Calculations on the reaction PH3(g) + CH3* → PH2* + CH4(g) (exchange with a surface group; the molecule's H atom bonds to the surface group's C atom, and the rest of the molecule stays on the surface) at a surface Ga atom on otherwise clean GaAs(111)A-2×2 (neighbouring As atom carrying H, lateral cell area 1.66 nm²) with r2SCAN+rVV10 yield a d(H–C) at the TS (bond formed) of 1.43 Å, a d(P–H) at the TS (bond cleaved) of 1.76 Å, a d(Ga–C) at the TS (bond cleaved) of 2.20 Å and a lower bound on the magnitude of the imaginary frequency at the transition state of 1199 1/cm.

Calculations on the reaction O-H* + AlMe2(OiPr) → O-AlMe(OiPr)* + CH4 (first ligand exchange) on hydroxylated monoclinic ZrO2(-111), with 4.5 bridging OH per nm² (1.33 nm² cell) with r2SCAN+rVV10 yield a TS bond length of the new H-C bond of 1.52 Å, a TS bond length of the new Al-O bond of 1.85 Å, a TS bond length of the scissile O-H bond of 1.14 Å, a TS bond length of the scissile Al-C bond of 2.25 Å and a transition-state ν_imag (lower bound) of 973 1/cm.